Computed values

## Ge8SiSn5 [Cm, monoclinic], In dopant on a Sn site (In(Sn)) (site 2 of 5), 1 of 15 replaced
r2SCAN results
unit-cell parameter a: 7.326 Å
lattice parameter b: 4.227 Å
lattice constant c: 24.42 Å
mean distance between the dopant and its 4 nearest neighbours: 2.602 Å
ΔV_atom/V_atom: -0.061 %

## Fe3Li4NbO12 [P2, monoclinic], Co dopant on a Fe site (Co(Fe)) (site 2 of 3), 1 of 6 replaced
r2SCAN results
remark: not the ground state
unit-cell parameter a: 4.823 Å
lattice parameter b: 8.127 Å
lattice constant c: 4.849 Å
mean distance between the dopant and its 6 nearest neighbours: 1.839 Å
ΔV_atom/V_atom: 0.029 %

## B1 PbSe, Si dopant on a Pb site (Si(Pb)), 1 of 16 replaced
r2SCAN results
unit-cell parameter a: 6.169 Å
mean distance between the dopant and its 6 nearest neighbours: 3.005 Å
ΔV_atom/V_atom: -0.475 %

## Al5Mo [C2/c, monoclinic]
r2SCAN results
unit-cell parameter a: 8.493 Å
lattice parameter b: 4.901 Å
lattice constant c: 9.185 Å

## AlIn2MgSr [I-4m2, tetragonal], Cd dopant on a Mg site (Cd(Mg)), 1 of 5 replaced
r2SCAN results
unit-cell parameter a: 4.603 Å
lattice constant c: 12.39 Å
mean distance between the dopant and its 4 nearest neighbours: 2.856 Å
ΔV_atom/V_atom: -0.039 %

## CaZn4Ge3 [P4/mmm], As substituting for Ge (8-fold site), 1 in 12
r2SCAN results
unit-cell parameter a: 4.363 Å
lattice constant c: 7.877 Å
mean distance between the dopant and its 8 nearest neighbours: 2.647 Å
ΔV_atom/V_atom: 0.726 %

## TaTi2, slab cut parallel to the (10-11) plane, roughly 9 angstroms thick
PBEsol results
unit-cell parameter a: 4.611 Å
lattice parameter b: 9.704 Å
mean nearest-neighbour distance: 2.652 Å
thickness t measured between outermost atomic centres: 6.759 Å

## CLa5Se4 [I4, tetragonal]
r2SCAN results
unit-cell parameter a: 9.478 Å
lattice constant c: 6.055 Å

## ordered PtSSe0.5Te0.5 [Cm, monoclinic]
r2SCAN+rVV10 results
unit-cell parameter a: 12.41 Å
lattice parameter b: 3.710 Å
lattice constant c: 12.51 Å

## LiNbO3-type GeO3Zn [R3c, rhombohedral]
r2SCAN results
unit-cell parameter a: 5.016 Å
lattice constant c: 13.05 Å

## La6O12Ta [R-3, rhombohedral]
r2SCAN results
unit-cell parameter a: 10.33 Å
lattice constant c: 9.917 Å

## CuLaO3 [R-3c, rhombohedral], Hf dopant on a Cu site (Hf(Cu)), 1 of 8 replaced
r2SCAN results
unit-cell parameter a: 5.543 Å
lattice constant c: 13.33 Å
mean distance between the dopant and its 6 nearest neighbours: 2.039 Å
ΔV_atom/V_atom: 3.281 %